Calculated properties

With r²SCAN, we obtain for an O atom (bonded to 1 Ga and 2 Zn at 1.82 to 1.93 Å) in amorphous form of InGaZnO₄ (defect-free, quenched sample 1) (remark: such values missed their lab check; a learned potential made the glass) a ¹⁷O C_Q of 4.93 MHz and a quadrupolar asymmetry of 0.16.